DFT results

compound & system & theory & remark & germanium 3d5/2 ionisation energy referred to the adsorbate-free surface's vacuum level after calibration against a single measured line [eV] & Ge 3d5/2 chemical shift referenced to the substrate's own Ge 3d5/2 line [eV] & Ge 3d5/2 CLS in the initial-state approximation, relative to the substrate peak [eV] & final-state component of the Ge 3d5/2 CLS (referenced to the substrate line) [eV] \\
\hline
bare Ge(100), with buckled dimers (p(2×2)) & surface Ge atom (bonded to 3 Ge, and to Cl of the adsorbate; 0.5 Å below the adsorbate-free surface's top heavy atom) beside reacted SiH2Cl2 (split into ClH2Si (on Ge) and Cl (on Ge)), coverage 0.78 per nm² & r2SCAN ΔSCF on r2SCAN+rVV10 geometries & its lab check passed, but had no case like this; a 3p hole stands in for the 3d one; other products may be lower & 34.29 & 0.49 & 0.28 & 0.21 \\